HSE06 on r2SCAN geometries predicts that a Ga atom (neighbours O at 1.82, 1.84 and 1.90 Å; H at 1.56 Å; nearest metal Zn at 3.09 Å; 1.56 Å from the defect) at interstitial H (charge -1; as H on metal; nearest metals Ga at 1.6 Å, Zn at 3.1 Å, Zn at 3.2 Å, Ga at 3.2 Å and Zn at 3.3 Å) in low-density non-crystalline InGaZnO4 (mass density 5.24 g/cm³) (remark: such values missed their lab check; a learned potential made the glass; usually not the lowest form at this charge; the sign means little, as η is near 1) has a C_Q(⁷¹Ga) of -24.3 MHz and an EFG asymmetry parameter η of 1.